Calculated properties

1. orthorhombic Ru7Co (Pmmm), +1.6% (001) biaxial strain: DFT (PBE) longest distance from Co to its first shell of neighbours 2.726 Å, strain normal to the (001) plane -0.851 %